Simulation summary

According to RPBE, interstitial B at the Σ9 (221)[1-10] symmetric tilt grain boundary in fluorite CoSi2 (0.79 at/nm² of solute) (remark: not checked against measurements; the solute's site lies off the boundary plane) has a segregation energy at the most favorable site relative to the corresponding bulk CoSi₂ site, negative if segregating of -0.07 eV.